{"compound": "magnesium vanadium telluride (MgV₂Te₄)", "space_group": "C2/m, monoclinic", "method": "LDA", "remark": "doubtful: it includes the strain energy of another functional's geometry", "E_form [eV atom⁻¹]": -0.36}
{"compound": "ZnSnSSe", "space_group": "R-3m", "method": "PBEsol", "E_form [eV atom⁻¹]": -0.43}
{"compound": "Ru-Cu compound RuCu₂", "space_group": "Immm, orthorhombic", "method": "PBEsol", "E_form [eV atom⁻¹]": 0.32}
{"compound": "beryllium zinc telluride (BeZn₂Te₃)", "space_group": "Imm2, orthorhombic", "method": "HSE06", "density [g/cc]": 5.434, "average nearest-neighbour interatomic distance [Å]": 2.516, "unit-cell parameter a [Å]": 4.212, "lattice parameter b [Å]": 12.65, "c [Å]": 5.996, "Be-site bond length averaged over the 4 nearest neighbours [Å]": 2.468}
{"compound": "indium aluminum phosphide (In₅AlP₆)", "space_group": "P3m1, trigonal", "system": "on the lattice of In5AlAs6", "method": "r2SCAN", "average nearest-neighbour interatomic distance [Å]": 2.588, "P-site bond length averaged over the 4 nearest neighbours [Å]": 2.615}
{"compound": "Zn₃Be₂S₄Se", "space_group": "I4̄m2, tetragonal", "system": "+1.2% shear strain between [100] and [001]", "method": "r²SCAN0", "calculated Eg [eV]": 4.83}
{"compound": "Sc-Rh-Pt compound ScRh₂Pt", "space_group": "P4/mmm, tetragonal", "method": "r2SCAN", "calculated Eg [eV]": 0.00}
{"compound": "tin telluride (SnTe₂)", "space_group": "P3̄m1, trigonal", "method": "BEEF-vdW", "average DOS within approximately ±0.2 eV of the Fermi level [states/eV per atom]": 0.627, "mean carrier speed at the Fermi energy [10⁵ m/s]": 7.965}